Computed values

We ran r²SCAN on NbN in Fm-3m (in tension along [210], other stresses relaxed) (remark: in r2SCAN the structure is unstable, or nearly so, even before it's strained) and found that its Nb-N bond length (most elongated bond of this type) under a tensile strain of 0% is 2.206 angstrom, its Nb-N bond length (most elongated bond of this type) under a tensile strain of 1% is 2.214 angstrom, its Nb-N bond length (most elongated bond of this type) under a tensile strain of 2.5% is 2.228 angstrom, its Nb-N bond length (most elongated bond of this type) under a tensile strain of 3.8% is 2.240 angstrom, its Nb-N bond length (most elongated bond of this type) under a tensile strain of 4.4% is 2.246 angstrom and its Nb-N bond length (most elongated bond of this type) under a tensile strain of 5% is 2.251 angstrom.